## a-InGaZnO4 (cooling rate 270 K/ps), O atom (bonded to 2 In and 1 Zn; 3.43 Å from the defect) at interstitial H (charge -1; as H on metal; nearest metals Zn at 1.7 Å, Zn at 1.7 Å, Zn at 2.4 Å, Zn at 2.5 Å and Zn at 3.0 Å)
LAK on r2SCAN geometries results
remark: such values missed their lab check; a learned potential made the glass; usually not the lowest form at this charge
C_Q(¹⁷O): 5.16 MHz